DFT results

compound	symmetry	system	theory	remark	result
Ir1 La1 P1 Si1	P4/nmm, no. 129	Co on the Ir site, 1 in every 8 substituted	GGA-PBEsol	-	density of electronic states g(E) within roughly 0.4 eV on either side of the Fermi level 0.384 states/eV per atom
Ba2 Mn1 O6 Po1	Fm-3m, no. 225	neutral vacant Po site, cell size N_atoms = 40	r²SCAN	not the ground state; doubtful: the moment doesn't fit the electron count, so bands are partly filled on this k-mesh	calculated largest spacing between adjacent energy levels near the Fermi level 0.467 eV; calculated E_gap (HOMO-LUMO) 0.000 eV